1. Ti (P63/mmc), dissolved Ni: PBEsol on r²SCAN geometries (remark: the same calculation in r2SCAN missed its lab check on differences between solutes; this route is in doubt) equilibrium vacancy-mechanism diffusion activation energy Q, measured from its lowest-energy site 2.95 eV